DFT results

* tetragonal CoScTiZn (P4mm, #99), fixed ScZrCoZn cell: r2SCAN meta-GGA net spin moment 0.17 μ_B/atom
* Hf2CoIn (P4/mmm), spins ferromagnetic: DFT-LDA electronic density of states near the Fermi level (within about 0.4 eV) 1.014 states/eV per atom, DOS spin polarization near E_F -0.78 %, largest atomic spin magnetic moment 0.522 μB
* monoclinic H8SnSr2 (C2/m, #12), biaxial ε_∥ = -2%, (001) plane: HSE06 hybrid DFT unit-cell edge length a 9.685 angstrom, unit-cell parameter b 7.385 angstrom, length of lattice vector c 4.642 angstrom, D_calc 3.191 g/cc, mean distance to the closest neighbouring atom 2.045 angstrom, shortest bond length from H to its first coordination sphere 1.776 angstrom
* MoPF6 (R-3): r2SCAN meta-GGA optical absorption threshold at 10 per micron 3.693 eV, power reflection coefficient at 589 nm 11.54 %, n(589 nm) 2.029, Im(ñ) at 589 nm 0.000, n(193 nm) 1.382, Im(ñ) at 193 nm 0.175